Simulation summary

Within r²SCAN+rVV10//rev-vdW-DF2, the reaction Ni(PF3)4(g) + 1/3 Si3H8(g) → NiSi(s) + 4 PF3(g) + 4/3 H2(g) (remark: this method missed its lab check, putting depositions too far uphill) is found to have a ΔE_el for the reaction of 1.44 eV, a ΔG at 200 °C with each gas at 1 bar of -1.55 eV, a ΔG at 300 °C with each gas at 1 bar of -2.11 eV and a ΔG at 400 °C with each gas at 1 bar of -2.65 eV.
MoOF adsorbed on N-precovered Mo(110) with 7.1 N atoms per nm² (cell cross-section 1.12 nm^2) was studied in rev-vdW-DF2 (remark: the layer rearranges into a higher form than its reference, and a lower one may exist), where its minimum Mo(ads)-Mo(surf) bond distance equals 2.53 Å, its minimum bond length from adsorbed-species oxygen to surface molybdenum equals 2.06 Å, its Mo–F bond distance in the adsorbate equals 1.88 Å and its Mo–O bond distance in the adsorbate equals 2.25 Å.
Within r²SCAN, a Ni-for-Ga substitution in monoclinic gallium sesquioxide (ground-state configuration in each charge state) (remark: not checked against measurements) is found to have a (0/-) defect level above the top of the valence band of 1.41 eV, a pressure dependence of the (0/-1) level above E_V, d(E_T − E_V)/dP of 29 meV/GPa and a ∂(E_CBM − ε(0/-1))/∂P of 16 meV/GPa.
A C atom (bonded to 2 H, N and C; one of 2 alike) of gaseous diethylamine (HNEt2) (isolated gas-phase molecule) was studied in r²SCAN on r²SCAN+rVV10 geometries, where its ground-state Bader charge of C equals 0.37 e and its net Bader charge of the core-ionized carbon atom, core-hole charge included equals -0.76 e.
the Si adatom on the mixed Pd/Si-terminated Pd2Si(0001) surface (Fe2P structure) (most stable termination, unreconstructed) was studied in r²SCAN (remark: not checked against measurements; the crystal distorts easily, so it may depend on the cell), where its effective formation energy for the stoichiometric composition of the bulk at 300 °C, relative to that bulk equals 0.59 eV.
Within harmonic transition-state theory on RPBE//rev-vdW-DF2, the reaction Si3H8* → SiH3SiH2* + SiH3* on Si-terminated tetragonal MoSi2(112) precovered with 12.1 O per nm² (1.24 nm² cell) (remark: the surface itself rearranges; the layer has a lower arrangement that the search missed; may include a further rebuilding of the surface; a lower path, on which other bonds change too, may exist; only an estimate, as no saddle converged) is found to have a log10 of the reverse rate constant in s⁻¹ at 300 °C, per site at unit coverages of 4.9.
the reaction Ti(N(CH3)2)(NH3)* → Ti(N(CH3)2)* + NH3* on N/Ti-terminated TiN(100) was studied in r²SCAN+rVV10//rev-vdW-DF2 (remark: the same calculation in rev-vdW-DF2 missed its lab check), where its E_a from the adsorbed reactant equals 0.86 eV.
Within r²SCAN, a Ga atom (bonded to 4 O; 3.68 Å from the defect) at an O vacancy (charge +2; the missing O was bonded to 2 In and 1 Ga; nearest metals In at 2.3 Å, In at 2.3 Å, Ga at 2.4 Å, Zn at 2.6 Å and Zn at 3.4 Å) in amorphous In-Ga-Zn oxide (In:Ga:Zn = 4:2:3) (remark: not checked against measurements; a learned potential made the glass; without the cell's charged background, about 0.2 eV higher per unit of positive charge; with the core hole its sign may differ) is found to have an initial-state ΔBE(Ga 1s) vs. the Ga mean in the defect-free film of 0.29 eV and an initial-state Ga 1s core-level binding energy shift relative to the same atom in the defect-free structure of 0.10 eV.
Within GGA-PBEsol, polar orthorhombic HfO2 (S.G. 29, Pca21), 1.56% O site vacancies, uncompensated (epitaxial (111) film, 0% in-plane biaxial strain, Hf32O63 supercell, single domain, 1 = long axis, 3 = direction of P with fluorite as reference) (remark: not checked against measurements) is found to have a piezoelectric tensor element e33 of -1.44 C/m2, a piezoelectric tensor element e31 of -1.43 C/m2, a piezoelectric tensor element e32 of -1.38 C/m2, a piezoelectric tensor element e15 of -0.21 C/m2 and a piezoelectric tensor element e24 of 0.69 C/m2.
the breaking of the Si-C bond by H2O attack on SiF3-CH3 (a molecular model of low-k organosilicate) in aqueous media (neat H₂O, associative path, 4 added explicit H₂O) was studied in B3LYP-D4/C-PCM (remark: this method missed its lab check), where its Gibbs free energy rise ΔG (25 °C, between the two barrier-defining points of ωB97M-V) equals 158.2 kJ/mol.
the reaction AlH(NiPr2)(g) + e⁻ → AlH(g) + NiPr2⁻(g) was studied in r²SCAN-D4//ωB97X-D3(BJ) (remark: not checked against measurements), where its thermochemical onset at 0 K equals 1.89 eV.
Within r²SCAN-D4//ωB97X-D3(BJ), the gas-phase ion-pair formation e⁻ + SiF3(NH3) → SiF2(NH3)⁺ + F⁻ + e⁻ (remark: not checked against measurements) is found to have a thermochemical onset at 0 K of 9.00 eV.
the gas-phase dissociation SbHMe → SbMe + H was studied in CCSD(T)//ωB97X-D3(BJ) (remark: not checked against measurements), where its energy required to break the bond at T = 0 K equals 2.58 eV.
A surface Hf atom (bonded to 5 O, and to Cl of the adsorbate; 0.9 Å below the adsorbate-free surface's top heavy atom; one of 2 alike) beside the adsorbed product of the step HfCl3* → HfCl2* + Cl* (earlier: HfCl4 dissociates at its bond to Cl) on clean monoclinic HfO2(-111) surface (coverage 0.76 × 10¹⁴ cm⁻²) was studied in HSE06 ΔSCF on r²SCAN+rVV10 geometries (remark: its lab check passed, but had no case like this; the product may have lower forms; less sure for a transition metal in a compound), where its XPS chemical shift of Hf 4f7/2 from the substrate component equals 0.13 eV.
Interstitial As in ceria (CeO2) [Fm-3m] was studied in DD-RSH-CAM, where its nearest-neighbour distance d_NN of As (neighbour: O), charge +5 equals 1.70 Å, its nearest-neighbour distance d_NN of As (neighbour: O), charge +3 equals 1.89 Å, its nearest-neighbour distance d_NN of As (neighbour: O), charge +2 equals 1.89 Å, its nearest-neighbour distance d_NN of As (neighbour: O), charge 0 equals 1.80 Å and its nearest-neighbour distance d_NN of As (neighbour: O), charge -1 equals 1.79 Å.
Within r²SCAN, an O atom (bonded to 1 Ga and 2 Zn; to 3 Zn without the defect; 3.25 Å from the defect) at interstitial H (charge -1; as a hydroxyl; nearest metals Zn at 2.3 Å, Zn at 2.4 Å, Zn at 2.8 Å, Zn at 2.8 Å and In at 2.8 Å) in amorphous In-Ga-Zn-O (In:Ga:Zn = 5:1:6) (remark: such values missed their lab check; a learned potential made the glass; it may ionize in a larger cell; metals trap two of the electrons, and in HSE06 such forms are almost never as stable as charge +1; includes a lasting rearrangement of the glass) is found to have a ¹⁷O quadrupolar coupling constant C_Q of 4.01 MHz and a η (EFG) of 0.46.
The initial uptake of bis(tert-butylimido)bis(dimethylamido)molybdenum after the inhibitor 3-hexyne (100 Pa; a full layer wherever it stays) on bare TiN(100) versus amorphous SiO2 with 4.1 OH per nm² (precursor at 10 Pa) was studied in transition-state theory on rev-vdW-DF2//r²SCAN+rVV10 (no better than guessing on published processes) (remark: this method missed its lab check on sticking probabilities; first steps on ideal surfaces, not a film's selectivity; one patch of a glass that a learned potential made; the limits are for a further step that takes 1 s or no time; the slab has a lower form; this approach missed its lab check on selectivity; uptake on SiO2 may be too high; uptake on TiN(100) is rough), where its lower-bound estimate of the decadic logarithm of the uptake-rate ratio of TiN(100) to SiO2 at 350 °C equals -28.8 and its log10 of the TiN(100)/SiO2 uptake rate ratio, upper limit, at 350 °C equals -26.3.
Within GGA-PBEsol, the band of the Si-H stretch of SiH2 bonded to Cl and O (2 modes per cell) at the reacting site after the step O-H* + SiH2Cl2 → O-SiH2Cl* + HCl on hydroxyl-covered (0001) face of alpha-Al2O3 with 15.3 bridged OH groups/nm² (supercell cross-section 1.4 nm²) (remark: not checked against measurements; the product may have lower forms) is found to have an infrared intensity per cell for polarization perpendicular to the surface of 4.0 km/mol.
A Ti-for-Zr substitution in ferroelectric orthorhombic zirconium(IV) oxide (using elemental reference phases for the atomic chemical potentials) was studied in HSE06 (remark: a hybrid suits this metal reservoir poorly; not checked against measurements), where its energy of defect formation with the Fermi level at the gap centre equals 1.75 eV, its most stable charge state with the Fermi level at midgap equals 0.00 e, its formation energy E_f of the defect with charge +2 for a Fermi level at the top of the valence band equals -0.35 eV, its formation energy E_f of the defect with charge 0 for a Fermi level at the top of the valence band equals 1.75 eV, its formation energy E_f of the defect with charge -1 for a Fermi level at the top of the valence band equals 5.48 eV and its formation energy E_f of the defect with charge -2 for a Fermi level at the top of the valence band equals 10.44 eV.
Within transition-state theory on r²SCAN+rVV10, the reaction Si-C + NH3 → Si-NH2 + H-C of one molecule with one Si-C bond in hydrogenated amorphous SiCN with 21 atomic percent hydrogen (simulated as Si46N32C26H28) (one representative site: d(Si–C) = 1.91 Å, attacked Si neighbors 2 N + 2 C, leaving C neighbors 4 Si, ∠Si–C–Si = 98°, 118°, 137° from this bond) (remark: not checked against measurements; the glass is a bond-switching model; no tunnelling or back reaction) is found to have a log10 of the pre-exponential factor in s⁻¹ at 25 °C, including the zero-point contribution of 12.7, a log10 of the pre-exponential factor in s⁻¹ at 400 °C, including the zero-point contribution of 11.8 and a log10 of the pre-exponential factor in s⁻¹ at 900 °C, including the zero-point contribution of 11.5.
Within rev-vdW-DF2, the reaction Ru(C2H5)Cp(CO)2* → RuCp(CO)2* + C2H5* on Ru(0001) precovered with 5.0 O per nm² (cell cross-section 1.59 nm^2) (remark: this method missed its lab check on clean surfaces' barriers) is found to have an E_a from the adsorbed reactant of 0.70 eV, a TS energy vs. gas-phase reactant of -1.49 eV and a TS energy shift, covered minus clean surface, gas-referenced of 0.89 eV.
AlB2-type zirconium boride (cell and coordinates from the r²SCAN meta-GGA) was studied in LAK, where its mean Fermi velocity v_F equals 9.77 ×10⁵ m/s.
Within PBEsol Born charges, the cell's unreacted Si-H bonds (3, held in place) around the step O-H* + HfCl4 → O-HfCl3* + HCl on 2×1-reconstructed (100) face of silicon with each row consisting of identically oriented OH–Si–Si–H dimers (supercell cross-section 1.2 nm²) (remark: not checked against measurements; the product may have lower forms; rough, from few k-points) is found to have a sum of the infrared intensities of their stretching vibrations after the step, for light polarized along the surface normal of 21 km/mol.
Within BEEF-vdW on rev-vdW-DF2 geometries, an ordered monolayer of the carboxylic acid C13H23F3O2 (R-COOH → RCOO* + ½ H2, R = 12,12,12-trifluorododecyl) on bare Cu(111) (3.04 molecules per nm², 1 per cell) (remark: this kind of calculation missed its lab check; such changes were mostly too negative) is found to have a Φ_coated − Φ_uncoated of -0.10 eV.